compound & system & method & remark & log10 of the rate of crossing the barrier in s⁻¹ (from the gas at 1 Torr, per free site, 25 °C) & log10 of the rate of crossing the barrier in s⁻¹ (from the gas at 1 Torr, per free site, 250 °C) & log10 of the rate of crossing the barrier in s⁻¹ (from the gas at 1 Torr, per free site, 600 °C) \\
\hline
Si(111), with one H on each top Si atom & etch step (*Si)3Si• + SF6(g) → (*Si)3SiF + SF5(g) (the dangling bond taking F from SF6), 1.15 nm² cell & transition-state theory on RPBE//r²SCAN+rVV10 & r2SCAN+rVV10 missed its lab check on barriers; semilocal DFT tends to lower or remove radicals' barriers & 0.8 & 2.1 & 3.0 \\
a-SiO$_{2}$ surface with OH coverage of 4.1 nm⁻² & etch step (*O)SiF3 + H2(g) → *OH + SiHF3(g) (H2 breaking the last Si-O back bond; once the site has reacted with 2 HF), Si site with initial Si-F bond lengths of 1.56, 1.57 and 1.57 Å and Si-O of 1.60 Å, cleavage of the 1.60 Å bond, 1.45 nm² surface cell & transition-state theory on HSE06-D3(BJ)//r²SCAN+rVV10 & r2SCAN+rVV10 missed its lab check on barriers; one patch of a glass that a learned potential made; one site of one small amorphous model; the surface is metastable, as it has a lower form & -36.0 & -18.9 & -9.9 \\